First-principles data

Task: estimate the DFT-PBEsol result for SrRh2P2 (space group P3221, #154).
Answer: calculated gap between the highest occupied and lowest unoccupied levels 0.141 eV

Q: What does DFT (LDA) give for Sn substituting for Al (3-fold site) in YAl3C3 (space group P63/mmc) (1 in 18)?
A: The calculated gap between the highest occupied and lowest unoccupied levels is 0.000 eV.

Q: What does HISS give for a neutral O vacancy (next to 4 La) in La6IrO12 (space group R-3) (38-atom cell)?
A: The calculated gap between the highest occupied and lowest unoccupied levels is 2.662 eV, the total spin magnetic moment of the cell is 4 μ_B and the max. atomic spin moment m_s is 1.171 μ_B.

Task: estimate the DFT-HSE06 result for an Al atom occupying a Ga lattice site (Al_Ga) (site 2 of 4) in ordered GaP0.125As0.875 (space group R3, #146) (on 1 of 16 sublattice sites).
Answer: calculated gap between the highest occupied and lowest unoccupied levels 0.200 eV

Task: estimate the DFT-HSE06 result for NaSrVF6 (space group P312).
Answer: calculated gap between the highest occupied and lowest unoccupied levels 3.724 eV and max. atomic spin moment m_s 1.663 μ_B

Q: What does DFT-HSE06 give for a vanadium atom occupying a Sn lattice site in BeAg2SnS4 (space group I-4, #82) (on 1 of 4 sublattice sites)?
A: The calculated gap between the highest occupied and lowest unoccupied levels is 1.318 eV, the total spin magnetic moment of the cell is 1 μ_B and the max. atomic spin moment m_s is 1.147 μ_B.

Task: estimate the DFT-HSE06 result for an In atom occupying a vanadium lattice site (In_V) (4-fold site) in Sc2VO5 (space group I-4, #82) (on 1 of 5 sublattice sites).
Answer: calculated gap between the highest occupied and lowest unoccupied levels 0.000 eV, total spin magnetic moment of the cell 3 μ_B and max. atomic spin moment m_s 0.789 μ_B

Task: estimate the SOGGA11 result for neutral interstitial Te (Te_i) in SnGe5Te6 (space group Pm, #6) (supercell size: 24 atoms).
Answer: calculated gap between the highest occupied and lowest unoccupied levels 0.000 eV

Q: What does DFT-PBEsol give for neutral antisite Se on the S sublattice (Se_S) (site 5 of 5) in Pb5SnS5Se (space group Pm, #6) (supercell size: 24 atoms)?
A: The calculated gap between the highest occupied and lowest unoccupied levels is 0.025 eV.

Task: estimate the DFT-PBEsol result for the neutral Al vacancy (V_Al) (next to 2 As and 2 Sb) in Ga5Al3As2Sb6 (space group Pm, #6) (supercell size: 32 atoms).
Answer: calculated gap between the highest occupied and lowest unoccupied levels 0.000 eV

Task: estimate the DFT-PBEsol result for antiperovskite Rb3AuO.
Answer: calculated gap between the highest occupied and lowest unoccupied levels 0.054 eV

Task: estimate the DFT-HSE06 result for a Si atom occupying a P lattice site (Si_P) (site 4 of 6) in AlB2P3 (space group P3m1, #156) (on 1 of 18 sublattice sites).
Answer: calculated gap between the highest occupied and lowest unoccupied levels 0.000 eV

Q: What does CAM-B3LYP give for the neutral F vacancy (Vac_F) in CaInVF6 (space group P312, #149) (supercell size: 27 atoms)?
A: The calculated gap between the highest occupied and lowest unoccupied levels is 3.872 eV, the total spin magnetic moment of the cell is 7 μ_B and the max. atomic spin moment m_s is 2.203 μ_B.

Task: estimate the DFT-r2SCAN result for neutral interstitial Cu (Cu_i) in CsCuSe4 (space group P212121, #19) (supercell size: 48 atoms).
Answer: calculated gap between the highest occupied and lowest unoccupied levels 0.000 eV

Task: estimate the evGW0@r2SCAN result for a Cl atom occupying an O lattice site (Cl_O) (2-fold site) in K3YV2O8 (space group P-3m1, #164) (dopant: Cl, 4.17%).
Answer: calculated gap between the highest occupied and lowest unoccupied levels 3.658 eV

Task: estimate the DFT-PBEsol result for a Pb atom occupying a Ge lattice site (Pb_Ge) (site 3 of 7) in ordered Sn0.4375Ge0.4375Si0.125 (space group P3m1, #156) (on 1 of 21 sublattice sites).
Answer: calculated gap between the highest occupied and lowest unoccupied levels 0.000 eV

Task: estimate the GW (G₀W₀@r2SCAN) result for the neutral O vacancy (V_O) (site 3 of 8) in Ag2Te3Mo3O16 (space group C2, #5) (supercell size: 24 atoms).
Answer: calculated gap between the highest occupied and lowest unoccupied levels 1.930 eV

Task: estimate the DFT-r2SCAN result for the neutral C vacancy (V_C) in Ge5C (space group P-3m1, #164) (supercell size: 36 atoms).
Answer: calculated gap between the highest occupied and lowest unoccupied levels 0.000 eV

Task: estimate the DSH result for a neutral Li interstitial defect (Li_i) in LaLuNb2O8 (space group P2, #3) (supercell size: 24 atoms).
Answer: calculated gap between the highest occupied and lowest unoccupied levels 0.000 eV, total spin magnetic moment of the cell 1 μ_B and max. atomic spin moment m_s 0.232 μ_B

Q: What does DFT-r2SCAN give for I substituting for Te (site 2 of 3) in Sb4Te3 (space group C2/m) (1 in 18)?
A: The calculated gap between the highest occupied and lowest unoccupied levels is 0.000 eV.

Q: What does DFT-HSE06 give for a neutral O interstitial defect (O_i) in HgZn3Se3Te (space group P3m1, #156) (supercell size: 32 atoms)?
A: The calculated gap between the highest occupied and lowest unoccupied levels is 0.000 eV.

Task: estimate the TM result for neutral antisite P on the Sb sublattice (P_Sb) (site 4 of 5) in In3Ga3PSb5 (space group Cm, #8) (supercell size: 36 atoms).
Answer: calculated gap between the highest occupied and lowest unoccupied levels 0.059 eV

Task: estimate the r2SCAN+D3(BJ) result for a P atom occupying a Te lattice site (P_Te) (3-fold site) in Bi3Te2S (space group P-3m1, #164) (on 1 of 16 sublattice sites).
Answer: calculated gap between the highest occupied and lowest unoccupied levels 0.000 eV

Task: estimate the TPSSh result for a neutral Ga-on-In antisite (next to 4 As) in In3GaAs3Sb (space group Amm2) (32-atom cell).
Answer: calculated gap between the highest occupied and lowest unoccupied levels 0.157 eV

Task: estimate the DFT (LDA) result for a neutral O interstitial defect (O_i) in ordered InAs0.5Sb0.5 (space group Pmc21, #26) (supercell size: 32 atoms) (remark: doubtful: the k-points may have missed a band edge, or a crossing of bands).
Answer: calculated gap between the highest occupied and lowest unoccupied levels 0.173 eV

Task: estimate the DFT-HSE06 result for AgSnSb (space group F-43m, #216).
Answer: calculated gap between the highest occupied and lowest unoccupied levels 0.000 eV

Task: estimate the TASK result for a Ge atom occupying a Te lattice site (Ge_Te) in tetradymite-type Sb2SeTe2 (on 1 of 14 sublattice sites) (remark: doubtful: the k-points may have missed a band edge, or a crossing of bands).
Answer: calculated gap between the highest occupied and lowest unoccupied levels 0.137 eV

Task: estimate the DFT-HSE06 result for Cu2CdSnS2Se2 (space group Fmm2).
Answer: calculated gap between the highest occupied and lowest unoccupied levels 0.940 eV

Q: What does B3PW91 give for a Sb atom occupying a S lattice site (Sb_S) in galena (PbS) (dopant: Sb, 12.5%)?
A: The calculated gap between the highest occupied and lowest unoccupied levels is 0.000 eV.

Q: What does DFT-HSE06 give for Ge substituting for C (site 3 of 7) in Ti3Si4C7 (space group R3m) (14.3% Ge)?
A: The calculated gap between the highest occupied and lowest unoccupied levels is 0.000 eV.

Task: estimate the DFT-HSE06 result for the neutral Nb vacancy (V_Nb) in Ba2BiNbO6 (space group I4/m, #87) (supercell size: 40 atoms) (remark: doubtful: a missing or small moment may come from starting with too little spin, or none).
Answer: calculated gap between the highest occupied and lowest unoccupied levels 0.000 eV

Q: What does DFT (LDA) give for a neutral P vacancy (site 5 of 6) in GaB2P3 (space group P3m1) (48-atom cell)?
A: The calculated gap between the highest occupied and lowest unoccupied levels is 0.000 eV.